r²SCAN+SOC predicts that rhombohedral ordered Mg₀.₂Cd₀.₈S₀.₆Te₀.₄ [No. 160] (remark: doubtful: it includes the strain energy of another functional's geometry) has a formation enthalpy of -0.8 eV/atom.

optB88-vdW predicts that trigonal TiZrTaSe₆ [No. 156] (remark: doubtful: it includes the strain energy of another functional's geometry) has a formation enthalpy of -1.1 eV/atom.

DFT-LDA predicts that rhombohedral Al₇N₄Sb₃ [No. 160] (remark: doubtful: it includes the strain energy of another functional's geometry) has a formation enthalpy of -0.9 eV/atom.

DFT (PBEsol) gives tetragonal ZrNiCuSi₂ [No. 119] a formation enthalpy of -0.7 eV/atom.